| crystal | symmetry | method | remark | result |
|---|---|---|---|---|
| orthorhombic RbS | Cmce | r2SCAN+rVV10 | - | theoretical band gap 2.28 eV |
| triclinic ZnS2O7 | P-1 | G0W0 from r2SCAN | - | least direct gap by G0W0 from r2SCAN 8.79 eV; excess of the least direct gap over the band gap by G0W0 from r2SCAN 0.02 eV |
| orthorhombic VO | Amm2 | r2SCAN+U | - | magnetisation 0.00 T; lead of parallel spins over the best other order -453 meV per magnetic atom |
| LaB2N3 | Cm | the RPA on formation and cohesion (on PBEsol's orbitals) | - | formation energy by the RPA -1.27 eV per atom |
| triclinic Pd3BrCl5 | P-1 | r2SCAN+rVV10 | - | formation energy -0.62 eV/atom |
| InI3 | P21/c | r2SCAN+rVV10 | - | net magnetic moment 0.00 μB/atom |
| monoclinic Hg2B2O5 | P21/m | HSE06 | - | theoretical least direct gap 3.56 eV |
| orthorhombic Li4Sm3Ge4 | Immm | PBE | 4f levels left out | theoretical band gap 0.00 eV |